Calculated properties

Formula & Case & Functional & Remark & Initial-state part of the F 1s shift (relative to F bonded to Cl in gaseous ClF3, 1.61 Å from its heavy neighbour) [eV] \\
\hline
clean (100) surface of MgO & F atom (bonded to Cl) of intact adsorbed ClF3, adsorbed at an areal density of 0.71/nm² & r²SCAN ΔSCF on r²SCAN+rVV10 geometries & not checked against measurements; at best metastable, as a reacted form is lower & -3.95 \\